Computed values

Pt3Cu (Pmmm), at p = 10 GPa; DFT (PBEsol); electronic DOS in a window of about ±0.2 eV centered on the Fermi energy 1.339 states/eV per atom
Ti2N2FBr, nanosheet, biaxial in-plane strain ε = +1%; RPBE (remark: doubtful); ionization potential 6.38 eV
SnWSeTe3 (P3m1); DFT (PBEsol); theoretical energy band gap 0.00 eV
Cr3Nb5VO21 (Cm); PBE+U; net magnetization 0.20 μ_B/atom